Relaxed structures from a DFT study of the In vacancy at the P core of the perfect 60° dislocation in InP (F-43m)

They can include metastable forms and reference structures, such as a clean host or a free molecule. Learned potentials proposed many of the starting structures, and made any amorphous part.

The defect in the dipole's cell (In287P288, charge -3), relaxed in r2SCAN:
575
Lattice="19.6787 -20.5315 -0.9592 23.5939 20.5315 0.4259 0 0 16.707" pbc="T T T"
P 23.948 -3.833 -0.037
In 19.068 -3.018 0
In 26.359 -2.956 -0.048
P 13.725 -0.548 -0.007
P 21.721 -7.259 0.145
P 29.094 -7.162 0.139
In 24.124 -6.394 0.105
P 31.582 -3.541 0.071
P 21.509 -17.535 0.201
In 23.965 -16.653 0.187
P 24.133 -14.083 0.217
In 26.581 -13.243 0.215
P 26.642 -10.654 0.191
In 21.777 -9.82 0.205
In 29.076 -9.773 0.207
In 31.524 -6.188 0.182
P 16.77 -4.004 0.172
In 16.777 -16.705 0.258
P 16.939 -14.15 0.335
In 19.334 -13.264 0.258
P 19.383 -10.709 0.267
In 16.945 -6.517 0.252
In 12.439 -2.897 0.333
In 14.623 -9.899 0.397
P 14.572 -7.377 0.404
In 34.214 -2.86 0.383
P 12.235 -10.729 0.539
In 9.922 -6.405 0.646
P 42.172 -0.478 0.563
P 34.952 -0.374 0.606
In 37.434 0.427 0.565
P 7.51 -7.235 0.762
P 10.061 -3.88 0.752
P 37.97 2.948 0.761
In 5.407 -2.91 0.9
In 33.434 4.039 0.937
In 35.837 7.283 0.888
In 8.733 0.333 0.965
P 33.423 6.555 1.01
P 6.137 -0.435 1.098
In 1.34 0.46 1.097
In 11.789 3.648 1.117
In 31.055 10.764 1.113
P 9.208 2.898 1.157
P 31.066 3.213 1.163
P 11.752 6.295 1.236
In 28.671 7.38 1.203
P 14.204 9.839 1.248
P 28.654 9.918 1.222
P 26.315 6.442 1.318
In 14.171 7.218 1.297
P 21.482 9.808 1.341
In 16.643 10.672 1.315
In 23.882 10.693 1.312
P 16.735 13.253 1.314
P 23.969 13.252 1.342
In 26.364 14.168 1.294
P 16.795 2.928 1.388
In 26.449 3.889 1.385
P 19.089 6.376 1.377
In 21.495 7.242 1.375
In 19.181 14.092 1.357
P 19.418 16.651 1.416
P 26.587 16.714 1.382
In 21.876 17.538 1.427
P 24.099 2.971 1.479
In 19.206 3.805 1.459
P 15.082 -0.773 1.715
P 29.317 -0.405 1.72
In 17.33 0.411 1.67
In 24.563 0.439 1.722
P 22.195 -0.456 1.758
In 22.691 -2.981 2.036
In 31.433 0.855 2.006
P 20.32 -3.867 2.099
P 27.688 -3.778 2.079
In 30.138 -2.866 2.108
P 25.379 -7.229 2.205
In 20.505 -6.417 2.24
In 27.801 -6.35 2.21
P 17.923 -17.579 2.337
In 20.339 -16.67 2.292
P 20.517 -14.111 2.342
In 22.931 -13.23 2.303
P 22.99 -10.663 2.295
P 30.27 -10.693 2.31
In 25.411 -9.803 2.272
P 18.142 -7.334 2.348
P 32.732 -7.141 2.297
In 15.636 -3.203 2.317
In 15.789 -13.268 2.437
In 18.198 -9.873 2.373
In 35.21 -6.381 2.435
P 15.81 -10.73 2.48
In 13.394 -6.533 2.506
P 13.286 -4.026 2.486
P 35.405 -3.809 2.474
In 37.921 -2.993 2.548
In 11.038 -9.889 2.633
P 38.593 -0.49 2.63
In 41.035 0.419 2.643
P 11.021 -7.376 2.704
In 34.053 0.661 2.798
In 6.323 -6.408 2.859
In 8.865 -3.116 2.865
In 36.915 3.9 2.873
P 6.455 -3.875 2.964
P 34.525 3.154 3.027
P 36.994 6.432 2.966
In 32.246 7.373 3.116
P 9.593 -0.669 3.231
P 2.501 -0.425 3.168
In 4.99 0.463 3.176
P 5.479 3.005 3.23
In 7.994 3.796 3.227
P 32.215 9.894 3.182
P 13.126 2.863 3.302
In 29.925 4.046 3.286
P 8.097 6.391 3.265
P 29.853 6.565 3.287
In 10.556 7.217 3.305
In 27.454 10.749 3.311
In 13.002 10.767 3.319
P 15.439 6.367 3.408
In 25.108 7.283 3.407
P 17.86 9.811 3.413
P 25.076 9.838 3.391
In 20.281 10.667 3.429
P 20.376 13.233 3.444
P 27.514 13.288 3.365
In 22.795 14.115 3.436
In 13.599 0.306 3.474
P 27.636 3.017 3.481
In 15.547 3.77 3.469
P 22.724 6.399 3.463
In 17.859 7.232 3.456
P 23.039 16.67 3.506
In 25.465 17.597 3.478
P 20.493 2.965 3.571
In 22.878 3.84 3.551
P 18.565 -0.472 3.82
In 20.93 0.427 3.804
In 28.106 0.505 3.799
P 25.771 -0.451 3.86
In 26.363 -2.966 4.143
P 23.952 -3.835 4.151
In 19.111 -2.983 4.173
P 21.727 -7.261 4.334
P 29.09 -7.155 4.317
In 24.129 -6.395 4.288
P 31.586 -3.545 4.268
P 21.508 -17.536 4.372
In 16.788 -16.7 4.44
In 23.964 -16.655 4.354
P 24.128 -14.085 4.39
In 19.338 -13.266 4.442
In 26.574 -13.245 4.384
P 26.64 -10.655 4.365
In 21.78 -9.821 4.388
In 29.071 -9.763 4.379
In 31.525 -6.193 4.366
P 16.82 -3.983 4.397
P 11.483 -0.676 4.382
P 16.944 -14.147 4.514
P 19.389 -10.713 4.46
In 16.948 -6.513 4.453
In 14.62 -9.884 4.581
P 14.571 -7.356 4.598
In 12.124 -3.133 4.567
In 34.228 -2.896 4.564
P 12.23 -10.715 4.706
P 42.161 -0.468 4.733
In 37.545 0.418 4.745
In 9.843 -6.588 4.819
P 35.108 -0.451 4.787
P 7.428 -7.313 4.938
P 37.987 2.952 4.947
P 9.831 -4.095 4.957
In 5.419 -2.92 5.074
In 33.395 4.04 5.147
In 35.83 7.292 5.069
P 33.416 6.559 5.192
P 6.102 -0.432 5.289
In 8.635 0.422 5.304
In 1.345 0.458 5.251
P 9.22 2.938 5.341
In 31.019 10.699 5.288
P 31.052 3.153 5.369
In 11.806 3.627 5.384
P 11.766 6.278 5.4
In 28.644 7.376 5.376
P 14.206 9.841 5.424
P 28.615 9.902 5.393
P 26.299 6.425 5.493
In 14.183 7.223 5.477
In 21.512 7.251 5.55
P 21.49 9.815 5.516
In 16.645 10.682 5.494
In 23.891 10.696 5.484
P 16.731 13.265 5.494
P 23.974 13.254 5.514
In 19.18 14.097 5.533
In 26.369 14.167 5.464
P 14.982 -0.586 5.632
P 16.847 2.953 5.611
In 19.254 3.823 5.648
In 26.446 3.872 5.57
P 19.106 6.39 5.555
P 19.418 16.658 5.594
P 26.595 16.714 5.55
In 21.878 17.545 5.598
P 24.088 2.97 5.657
P 22.149 -0.461 5.938
P 29.314 -0.397 5.937
In 17.299 0.411 5.863
In 24.513 0.437 5.906
In 22.691 -2.98 6.223
P 20.316 -3.854 6.287
P 27.683 -3.779 6.268
In 30.129 -2.851 6.3
In 31.495 0.768 6.276
In 25.411 -9.804 6.449
P 25.378 -7.232 6.386
In 20.505 -6.407 6.42
In 27.798 -6.349 6.395
In 15.527 -3.027 6.373
P 17.924 -17.584 6.519
In 20.34 -16.676 6.469
P 20.519 -14.118 6.522
In 22.93 -13.232 6.48
P 22.992 -10.666 6.475
P 30.269 -10.682 6.476
P 18.143 -7.324 6.541
P 32.732 -7.14 6.481
In 15.789 -13.266 6.615
In 18.197 -9.867 6.558
In 35.209 -6.374 6.625
P 15.81 -10.727 6.657
In 13.378 -6.499 6.691
P 13.234 -3.974 6.681
P 35.401 -3.802 6.676
In 37.919 -2.99 6.727
In 11.045 -9.908 6.819
In 41.028 0.415 6.834
P 11.022 -7.396 6.89
P 38.585 -0.489 6.859
In 34.147 0.632 6.905
In 6.308 -6.416 7.044
In 8.83 -3.131 7.085
In 36.908 3.901 7.056
P 36.993 6.435 7.141
P 6.421 -3.876 7.161
P 34.523 3.144 7.206
P 2.479 -0.427 7.337
In 32.235 7.371 7.299
In 4.948 0.47 7.36
P 5.471 3.007 7.4
In 7.979 3.813 7.425
In 29.909 4.08 7.443
P 8.093 6.402 7.437
P 32.214 9.891 7.36
P 9.58 -0.671 7.479
In 13.622 0.292 7.54
P 13.119 2.868 7.52
P 29.833 6.593 7.455
In 10.549 7.236 7.458
In 27.443 10.749 7.493
In 13.005 10.769 7.499
P 27.498 13.288 7.547
P 15.44 6.383 7.591
P 22.721 6.397 7.645
In 17.867 7.235 7.634
In 25.105 7.28 7.585
P 17.861 9.812 7.589
P 25.068 9.835 7.57
In 20.284 10.666 7.605
P 20.376 13.231 7.618
In 22.795 14.112 7.609
In 25.463 17.59 7.648
P 27.632 3.001 7.657
In 15.539 3.795 7.658
In 22.878 3.838 7.737
P 23.038 16.668 7.675
P 20.494 2.966 7.765
P 18.522 -0.455 8.023
P 25.695 -0.465 8.039
In 20.899 0.423 7.995
In 28.035 0.466 7.988
P 23.941 -3.841 8.337
In 19.065 -2.972 8.342
In 26.35 -2.966 8.33
P 31.586 -3.531 8.445
P 21.51 -17.541 8.546
In 23.96 -16.648 8.53
P 26.642 -10.65 8.541
P 21.721 -7.261 8.513
P 29.094 -7.156 8.495
In 24.123 -6.4 8.469
In 31.523 -6.176 8.546
P 16.729 -3.889 8.479
In 16.777 -16.712 8.619
P 24.131 -14.082 8.564
In 19.336 -13.272 8.62
In 26.575 -13.236 8.564
P 19.389 -10.718 8.637
In 21.779 -9.823 8.566
In 29.074 -9.762 8.558
In 16.917 -6.434 8.604
P 11.521 -0.627 8.574
P 16.941 -14.157 8.688
In 34.223 -2.82 8.749
In 14.621 -9.873 8.753
P 14.562 -7.341 8.767
In 12.093 -3.112 8.8
P 12.238 -10.719 8.892
P 42.168 -0.482 8.904
In 9.839 -6.597 8.998
In 37.443 0.407 8.957
P 7.421 -7.315 9.118
P 34.971 -0.358 9.077
P 37.976 2.936 9.124
P 9.815 -4.104 9.156
In 35.834 7.29 9.25
In 5.383 -2.924 9.271
In 33.39 4.043 9.327
In 1.329 0.456 9.421
P 33.421 6.563 9.367
P 6.051 -0.43 9.468
In 8.574 0.398 9.547
In 31.473 0.722 9.467
P 9.186 2.927 9.521
P 31.016 3.257 9.534
In 11.739 3.726 9.55
In 31.013 10.697 9.464
P 11.742 6.34 9.562
In 28.634 7.379 9.557
P 14.205 9.841 9.605
P 28.608 9.905 9.572
In 26.355 14.159 9.65
In 26.436 3.866 9.734
P 19.094 6.386 9.739
P 26.291 6.421 9.671
In 14.181 7.224 9.668
In 21.503 7.243 9.732
P 21.481 9.808 9.696
In 16.646 10.674 9.675
In 23.881 10.69 9.665
P 23.96 13.249 9.694
P 16.737 13.254 9.671
In 19.184 14.09 9.711
P 26.566 16.708 9.734
P 14.905 -0.568 9.812
P 16.823 2.959 9.792
P 24.077 2.964 9.843
In 19.235 3.819 9.834
P 19.421 16.648 9.767
In 21.88 17.533 9.773
P 22.092 -0.462 10.144
P 29.272 -0.376 10.106
In 17.231 0.421 10.076
In 24.468 0.428 10.103
P 27.685 -3.782 10.444
In 22.658 -2.981 10.395
P 20.279 -3.85 10.453
In 15.499 -3.012 10.54
In 30.117 -2.806 10.458
In 20.346 -16.681 10.646
In 25.415 -9.808 10.629
P 25.381 -7.237 10.563
In 20.486 -6.404 10.592
In 27.8 -6.35 10.571
P 17.93 -17.586 10.693
P 20.525 -14.123 10.697
In 22.937 -13.237 10.66
P 22.996 -10.671 10.65
P 30.268 -10.677 10.656
In 18.184 -9.852 10.719
P 18.116 -7.303 10.683
P 32.736 -7.138 10.652
In 15.777 -13.284 10.784
P 15.806 -10.742 10.82
In 35.212 -6.375 10.793
P 35.412 -3.809 10.827
In 13.372 -6.512 10.872
P 13.231 -3.991 10.863
In 37.924 -2.994 10.901
In 11.043 -9.907 10.999
P 38.624 -0.501 11.002
In 41.052 0.412 11.002
P 11.015 -7.397 11.072
In 12.985 0.378 11.142
In 6.29 -6.437 11.228
In 33.708 0.619 11.25
In 36.865 3.863 11.222
P 6.376 -3.905 11.348
In 8.78 -3.178 11.291
P 36.981 6.407 11.318
P 34.479 3.092 11.38
P 2.433 -0.429 11.516
In 4.883 0.485 11.528
In 32.229 7.376 11.468
P 32.212 9.895 11.535
P 13.001 2.914 11.645
P 5.455 3.01 11.574
In 7.965 3.821 11.615
In 29.89 4.094 11.617
P 8.087 6.41 11.613
P 29.826 6.609 11.638
P 9.443 -0.73 11.688
In 10.544 7.24 11.663
P 25.058 9.824 11.748
In 27.435 10.732 11.679
In 13.003 10.773 11.678
P 27.483 13.269 11.729
P 27.618 3.024 11.836
In 15.476 3.724 11.842
P 15.41 6.336 11.777
P 22.708 6.381 11.825
In 17.835 7.206 11.821
In 25.093 7.269 11.763
P 17.85 9.79 11.771
In 20.272 10.652 11.787
P 20.369 13.22 11.8
In 22.788 14.104 11.794
In 25.449 17.584 11.838
In 22.854 3.82 11.92
P 23.026 16.661 11.861
P 20.462 2.952 11.952
In 28.049 0.501 12.129
P 25.716 -0.456 12.208
In 20.802 0.404 12.202
P 18.392 -0.459 12.274
P 23.934 -3.841 12.5
In 19.031 -2.971 12.515
In 26.345 -2.961 12.49
In 24.121 -6.399 12.637
P 16.709 -3.903 12.644
P 31.602 -3.529 12.599
P 21.509 -17.541 12.731
In 23.963 -16.659 12.72
P 24.135 -14.088 12.747
In 26.581 -13.243 12.749
P 26.645 -10.654 12.722
In 21.777 -9.824 12.736
In 29.078 -9.765 12.741
P 21.719 -7.264 12.677
P 29.099 -7.157 12.672
In 31.529 -6.173 12.714
P 11.386 -0.616 12.741
In 16.779 -16.707 12.788
In 19.335 -13.268 12.787
P 19.384 -10.713 12.795
In 16.909 -6.439 12.767
P 16.941 -14.153 12.861
In 14.627 -9.896 12.92
P 14.568 -7.374 12.93
In 34.254 -2.85 12.91
In 12.09 -3.07 12.955
P 12.236 -10.714 13.073
P 42.158 -0.475 13.1
P 35.091 -0.408 13.14
In 37.512 0.41 13.088
In 9.845 -6.58 13.185
P 7.43 -7.316 13.295
P 37.98 2.943 13.289
P 9.823 -4.097 13.353
In 35.838 7.297 13.419
In 5.378 -2.93 13.469
In 33.417 4.083 13.472
P 33.42 6.592 13.543
P 5.95 -0.426 13.624
In 1.331 0.456 13.626
In 31.016 10.699 13.641
In 31.577 0.759 13.673
P 9.144 2.893 13.683
P 31.053 3.251 13.663
P 11.733 6.291 13.738
In 28.643 7.376 13.748
In 8.444 0.362 13.778
In 11.724 3.622 13.834
In 14.152 7.21 13.846
P 14.2 9.833 13.777
P 28.613 9.902 13.76
In 23.876 10.679 13.845
P 16.73 13.255 13.847
In 26.356 14.153 13.835
In 26.427 3.883 13.905
P 19.073 6.344 13.916
P 26.292 6.433 13.853
In 21.48 7.221 13.908
P 21.475 9.79 13.874
In 16.638 10.671 13.851
P 23.961 13.238 13.875
In 19.177 14.09 13.89
P 19.416 16.65 13.95
P 26.562 16.7 13.921
P 16.743 2.882 13.988
P 24.08 2.962 14.02
In 19.159 3.763 14.014
In 21.873 17.539 13.957
P 29.374 -0.367 14.198
P 22.14 -0.468 14.284
In 24.507 0.427 14.266
In 17.04 0.314 14.395
P 20.28 -3.862 14.612
P 27.691 -3.773 14.607
In 22.659 -2.99 14.563
In 30.134 -2.826 14.609
P 25.382 -7.23 14.734
In 27.803 -6.345 14.742
P 14.726 -0.75 14.712
In 20.34 -16.675 14.825
In 22.934 -13.234 14.835
P 22.993 -10.667 14.825
P 30.271 -10.695 14.838
In 25.414 -9.804 14.803
P 18.124 -7.319 14.841
P 32.734 -7.141 14.826
In 20.491 -6.412 14.758
In 15.568 -3.127 14.8
P 17.922 -17.582 14.869
P 20.519 -14.116 14.871
In 18.19 -9.862 14.887
In 15.785 -13.278 14.961
P 15.809 -10.739 15.001
In 13.358 -6.579 15.032
In 35.21 -6.377 14.973
P 13.261 -4.088 14.953
P 35.406 -3.807 15.018
In 37.918 -2.988 15.08
In 11.03 -9.916 15.183
P 38.585 -0.487 15.2
In 41.028 0.416 15.197
In 33.905 0.615 15.211
P 10.996 -7.409 15.262
In 6.328 -6.398 15.403
In 8.847 -2.973 15.447
In 36.885 3.881 15.39
P 6.47 -3.868 15.52
P 34.502 3.109 15.527
P 36.989 6.419 15.489
P 9.795 -0.645 15.637
P 2.459 -0.43 15.714
In 32.231 7.37 15.654
P 32.203 9.887 15.717
In 4.925 0.469 15.756
P 12.979 2.661 15.83
P 5.465 3.003 15.766
In 7.984 3.804 15.782
In 29.912 4.021 15.774
P 8.096 6.397 15.799
P 29.846 6.549 15.813
In 10.561 7.214 15.831
P 15.407 6.332 15.942
In 25.1 7.283 15.943
P 17.85 9.788 15.942
P 25.074 9.838 15.929
In 13.002 10.767 15.85
In 27.453 10.751 15.861
P 27.518 13.29 15.909
P 27.622 3.024 16.003
In 15.315 3.707 15.982
P 22.717 6.395 16
In 17.824 7.202 15.987
In 20.27 10.652 15.96
P 20.37 13.219 15.974
In 22.787 14.105 15.969
P 23.026 16.661 16.038
In 25.447 17.589 16.02
P 20.481 2.951 16.111
In 22.864 3.837 16.088
In 20.928 0.416 16.349
In 28.151 0.524 16.252
P 18.583 -0.505 16.367
P 25.802 -0.438 16.368
